TiWAl6 in P4/mmm, -2.4% biaxial strain in the (001) plane, other dimensions held / PW91 / N(E) within ~0.2 eV of EF: 0.302 states/eV per atom / strain energy: 19.63 meV per atom / mean in-plane normal stress in the tension-positive convention: -8.818 GPa
Pb₂TaSnO₆ in P4/mmm, #123 / LDA / N(E) within ~0.2 eV of EF: 0.289 states/eV per atom